Simulation summary

crystal & space group & case & functional & near-Fermi-level density of states (DOS, window half-width ≈ 0.2 eV) [states/eV per atom] & spin polarization near the Fermi level [%] & largest local magnetic moment (spin contribution) [μB] & energy difference ΔE with respect to the unstrained lattice [meV/atom] & average of the two in-plane principal stresses (tension taken as positive) [GPa] \\
\hline
CoPd5 & P-6m2 & +1.6% biaxial strain in the (0001) plane & PBEsol & 1.405 & -49.26 & 2.059 & 7.028 & 4.934 \\